At the HSE level, WMo3P6As2 (Cm) shows a heat of formation of -0.5 eV/atom.
At the GGA-PBEsol level, trigonal Hf2Ni4ZnAl intermetallic (P-3m1, no. 164) shows a heat of formation of -0.5 eV/atom.
According to TPSS, monoclinic magnesium niobium nitride Mg2NbN3 (C2/c, no. 15) has a heat of formation of -1.1 eV/atom.
At the r²SCAN level, monoclinic zirconium molybdenum tungsten oxide ZrMoWO8 (Cc, no. 9) shows a heat of formation of -2.6 eV/atom.
According to GGA-PBEsol, Li11MgNi4Ag2 (Cm) has a heat of formation of 0.1 eV/atom.
According to r2SCAN+D3(BJ), a 2D sheet of monoclinic TiSbSe4 (C2/m, no. 12) (layer number N = 1) has a heat of formation of -0.6 eV/atom.
According to r²SCAN, triclinic SrAs2S4 (P1, no. 1) has a heat of formation of -0.8 eV/atom.
According to r2SCAN-L, MgBe2P2 (P-3m1) (remark: doubtful: it includes the strain energy of another functional's geometry) has a heat of formation of -0.5 eV/atom.
According to r²SCAN, tetragonal scandium gallium oxide Sc4Ga2O (I4/mmm, no. 139) has a heat of formation of -1.4 eV/atom.
At the PET-MAD-S 1.6 (machine-learned potential) level, monoclinic Sc3Au2Ga4 intermetallic (C2/m, no. 12) shows a heat of formation of -0.8 eV/atom.
According to r²SCAN, orthorhombic VCr2Pt8 intermetallic (Immm, no. 71) has a heat of formation of -0.3 eV/atom.
According to HSE, hexagonal AuInBi intermetallic (P6_3mc, no. 186) (remark: doubtful: it includes the strain energy of another functional's geometry) has a heat of formation of -0.1 eV/atom.
According to GGA-PBEsol, Co3Cu (P-6m2) has a heat of formation of 0.1 eV/atom.
At the PET-MAD-S 1.6 (machine-learned potential) level, rhombohedral barium calcium bismuth bromide BaCaBiBr (R-3m, no. 166) shows a heat of formation of -1.7 eV/atom.
According to HSE, tetragonal cesium indium bromide Cs3InBr4 (I4/mmm, no. 139) has a heat of formation of -1.6 eV/atom.
According to r²SCAN, triclinic Mo4W5Ir3Pt3Al9 (P1, no. 1) has a heat of formation of -0.2 eV/atom.
At the PBEsol+D3 level, cubic ordered Mg0.75Hg0.25Se (P-43m, no. 215) shows a heat of formation of -1.0 eV/atom.
At the GGA-PBEsol level, hexagonal barium gold oxide BaAuO2 (P6_3/mmc, no. 194) shows a heat of formation of -1.4 eV/atom.
At the WC level, double perovskite La2NiTiO6 (remark: doubtful: it includes the strain energy of another functional's geometry) shows a heat of formation of -3.0 eV/atom.
According to r2SCAN+rVV10, ReI3 (P21/m) has a heat of formation of -0.4 eV/atom. As measured, ReI3 (phase not stated) has a formation enthalpy of -10 kJ/mol (single crystal, 298 K).
At the GGA-PBEsol level, Zn3CuS4 (P-43m) shows a heat of formation of -0.6 eV/atom.
At the HSE level, monoclinic ordered Hg0.5Zn0.5S0.5Se0.5 (Pm, no. 6) shows a heat of formation of -0.6 eV/atom.
According to GGA-PBEsol, trigonal ordered In0.75Al0.25As0.5Sb0.5 (P3m1, no. 156) has a heat of formation of -0.1 eV/atom.
At the HSE level, PtCoGe (P3m1) (remark: doubtful: it includes the strain energy of another functional's geometry) shows a heat of formation of -0.2 eV/atom.
According to r²SCAN, a sheet of TiS2 (P63mc) (1 layer) (remark: doubtful: it includes the strain energy of another functional's geometry) has a heat of formation of -1.5 eV/atom.
According to DFT-LDA, tetragonal gold indium antimonide Au3InSb2 (I4/mmm, no. 139) (remark: doubtful: it includes the strain energy of another functional's geometry) has a heat of formation of 0.0 eV/atom.
According to r²SCAN, HgGa2Se2 (C2/m) (remark: doubtful: it includes the strain energy of another functional's geometry) has a heat of formation of -0.5 eV/atom.
At the r²SCAN level, monoclinic BeZnTeS (Cm, no. 8) (remark: doubtful: it includes the strain energy of another functional's geometry) shows a heat of formation of -0.7 eV/atom.
At the MACE-MPA-0 (machine-learned potential) level, hexagonal Co11Cu3 intermetallic (P-6m2, no. 187) shows a heat of formation of 0.1 eV/atom.
At the HSE level, hexagonal titanium nickel germanide TiNiGe (P-62m, no. 189) shows a heat of formation of -0.7 eV/atom.
At the DFT-LDA level, tetragonal SrIn8 intermetallic (I4/mmm, no. 139) (remark: doubtful: it includes the strain energy of another functional's geometry) shows a heat of formation of -0.2 eV/atom.
According to SevenNet-0+D3(BJ) (machine-learned potential), tetragonal Rb2MgCl2Br2 (I4/mmm, no. 139) has a heat of formation of -2.1 eV/atom.